DFT results

Compound; System; Theory; Remark; Transition level above valence band of Si (0/-1) [eV]
near-interface Si dangling bond backed by three O, SiO2 on Si(111); 4.8 Å into the amorphous SiO2 from interface 2; HISS; "one site in one model; one charge is only metastable; the same calculation in HSE06 missed its lab check"; 2.35